compound  space group  system  theory  result
VMg2O3  I4/mmm  -  DFT-r2SCAN  formation energy -2.71 eV per atom
Ba2CuRuO6  P4/mmm  neutral O vacancy, O-rich  DFT-r2SCAN  ΔE_f 0.63 eV